hybrid DFT (HSE06) gives P on Se's site in BaB2Se6 (space group Cmce) (site 16g at 0.21 0.19 0.59) a donor level (0/+1) above Ev of 0.87 eV, a donor level (0/+1) below Ec of 1.84 eV, an acceptor level (−1/0) above Ev of 1.17 eV and an acceptor level (−1/0) below Ec of 1.54 eV.
DFT (r2SCAN) gives Cu at infinite dilution in WC-type NbN (space group P-6m2) (remark: it replaces Nb; with a chemical potential of -1.63 eV for the replaced atom) an enthalpy of dissolution of the solute from its elemental form of 2.56 eV.